Calculations on the reaction RuO2(OH)(μ-O)* + H2 → RuHO2(μ-O)* + H2O on methylated amorphous SiO2 (a model of SiOCH), with 2.8 Si-CH3 and 1.4 OH per nm², carrying the product of C-H* + RuO4 → C-(RuO4·H)* (1.45 nm² cell) with HSE06-D3(BJ)//r2SCAN+rVV10 (remark: not checked against measurements; one patch of a glass that a learned potential made; the slab may have a lower form) yield an activation barrier (from the adsorbed state) of 1.39 eV, a transition-state energy (relative to the separated reactants) of 1.30 eV and a reaction energy (from the separated reactants to the separated products) of -0.27 eV.